First-principles data

Q: What does DFT (r2SCAN) give for orthorhombic NdAgTi2O6 (Cmcm)?
A: The volume is 11.5 Å³/atom.

Q: What does HSE06+D3 give for orthorhombic LaMg2I7 (Cmcm)?
A: The volume is 34.7 Å³/atom.

Q: What does hybrid DFT (HSE06) give for KF3 (R-3m)?
A: The volume is 21.8 Å³/atom.

Task: estimate the r²SCAN+rVV10 result for tetragonal Li2Be2SiAs (P4mm).
Answer: volume 13.9 Å³/atom

Q: What does DFT (r2SCAN) give for tetragonal CaZn(SeCN)4 (I-4)?
A: The volume is 22.7 Å³/atom.

Task: estimate the DFT (r2SCAN) result for trigonal Ca3Tl8O4 (P-3m1).
Answer: volume 22.1 Å³/atom

Q: What does hybrid DFT (HSE06) give for trigonal Li2ThAs2 (P-3m1)?
A: The volume is 22.1 Å³/atom.

Q: What does r²SCAN+rVV10 give for tetragonal CaGa3 (I41/amd)?
A: The volume is 20.5 Å³/atom.